Simulation summary

8-formula-unit perovskite BaTiO3 cell containing 1 Y and 1 Nb in place of Ti atoms, lowest arrangement found, stress-free, space group Cm, pseudocubic axes a ≤ b ≤ c / r²SCAN+rVV10 (remark: not checked against measurements; includes local shifts around the defects) / average polar shift of Ti in the a direction 0.107 Å / mean Ti polar displacement along the b axis 0.107 Å / c component of the average Ti polar displacement 0.181 Å
otherwise clean Ge(001)-2×1 at ε∥ = −3.0%, reaction SiH2* → SiH* + H* (decomposition of an adsorbed fragment; the group's H moves to a surface Ge atom that is two bonds from its site) bridging the two atoms of one dimer (Ge and Ge), 2.41 nm² cell / transition-state theory on r²SCAN+rVV10 (remark: this method missed its lab check on barriers; the surface rearranged as it relaxed) / log10 of the rate constant in s⁻¹ at 300 °C 1.3 / log10 of the rate constant in s⁻¹ at 400 °C 3.0 / log10 of the rate constant in s⁻¹ at 500 °C 4.3